Computed values

| Formula | Symmetry | Theory | Remark | E_f [eV/atom] |
|---|---|---|---|---|
| tetragonal WSiC2 | #115 | rVV10 | doubtful: it includes the strain energy of another functional's geometry | 0.46 |
| hexagonal Ru4GeSn | #187 | PBE | doubtful: it includes the strain energy of another functional's geometry | 0.24 |